Simulation summary

We ran DFT (r2SCAN) on SnHfSe2Te2 (space group P2/m) and found that its electronic density of states near the Fermi level (within about 0.2 eV) is 0.356 states/eV per atom. When ordered SnS0.6Se1.4 (space group Cm) (+2.4% biaxial strain in the (010) plane) is calculated with B3LYP, the computed smallest direct gap is 1.792 eV. We ran AM05 on SnGe3SeTe3 (space group Cm) (+2% biaxial strain in the (001) plane, other dimensions held) and found that its computed smallest direct gap is 0.664 eV. We ran DFT (PBE) on WTiO5 (space group Pmn21) (+1.6% biaxial strain in the (001) plane) and found that its lattice parameter a is 3.862 angstrom, its cell parameter along the b axis is 4.003 angstrom, its lattice parameter c is 12.50 angstrom, its mass density is 5.358 g/cm³, its mean nearest-neighbour distance is 1.803 angstrom and its minimum distance from O to its nearest neighbors is 1.677 angstrom. We ran SevenNet-0 (machine-learned potential) on La3YO6 (space group Pm) (-1.5% biaxial strain in the (001) plane, other dimensions held) and found that its strain energy is 5.206 meV/atom and its average of the two in-plane principal stresses (tension taken as positive) is -3.610 GPa. We ran PET-OMAD-S (machine-learned potential) on GaIn4NAs4 (space group I-4m2) and found that its polycrystalline shear modulus in the Voigt-Reuss-Hill approximation is 29.48 GPa, its VRH-averaged elastic modulus E is 76.97 GPa, its elastic tensor component C11 is 117.7 GPa, its elastic tensor component C12 is 30.96 GPa, its elastic tensor component C13 is 51.67 GPa and its elastic tensor component C33 is 90.07 GPa. We ran PBE+U on K2MnCo2O4 (space group Cc) and found that its enthalpy of formation is -1.5 eV atom⁻¹. We ran GLLB-SC on Si2GeO6 (space group C222) (-2% biaxial strain in the (001) plane) (remark: doubtful) and found that its hole effective mass (harmonic mean over directions) is 2.573 mₑ. When MoHgCsS4 (space group F-43m) is calculated with vdW-DF-cx (remark: doubtful: it includes the strain energy of another functional's geometry), the enthalpy of formation is -0.4 eV atom⁻¹. When Ru2CrSi (space group Fm-3m) is calculated with DFT (r2SCAN) (remark: not the ground state), the mean atomic volume is 13 Å³/atom. We ran DFT (r2SCAN) on D03 GaFe3 and found that its net spin moment is 1.8 μB/atom. When GaB3As3Sb (space group Pmm2) is calculated with DFT (PBEsol), the bulk modulus B is 108 GPa.